Cu2LaSbO2SSe in Imm2 by r2SCAN -> volume per atom 16.7 Å³ per atom
Sr2NH in R-3m by r2SCAN -> volume per atom 19.8 Å³ per atom
ordered Nb₃In₀.₅Ga₀.₅ in #200 by WC -> volume per atom 17.6 Å³ per atom
rhombohedral SrUO₄ by PBEsol+U -> volume per atom 13.6 Å³ per atom
Sc₄CSn₂ in #139 by PET-MAD-S 1.6 (machine-learned potential) -> volume per atom 21.3 Å³ per atom
MgPd2In in P4/mmm by PET-OMAD-S (machine-learned potential) -> volume per atom 16.3 Å³ per atom
WMoSTeSe₂ in #8 by rev-vdW-DF2 -> volume per atom 21.4 Å³ per atom
Fe₅CoPd₄ in #47 by EAM (force field) -> volume per atom 13.0 Å³ per atom
V2N in P42/mnm by r2SCAN -> volume per atom 10.6 Å³ per atom
NbCoC₂ in #123 by HSE06 -> volume per atom 9.8 Å³ per atom
K3Na3Sb2 in Cm by PBEsol -> volume per atom 34.9 Å³ per atom
Sb3As5Se12 in Pm by r2SCAN+D3(BJ) -> volume per atom 25.9 Å³ per atom